Calculated properties

Compound	System	Theory	Smallest-magnitude principal value of the ⁷Li hyperfine tensor [MHz]	A(⁷Li) principal value (middle in magnitude) [MHz]	⁷Li A-tensor eigenvalue with the largest absolute value [MHz]
AlN (aluminum nitride)	vacancy–lithium complex (Vac(N)–Li(Al)), charge +2, spin 1/2, about Cs symmetry, nucleus: Li with 3 N at 1.86 to 2.20 Å, part of the defect, 2.2 Å from the atom with the most spin	HSE	-4.69	-14.7	-15.7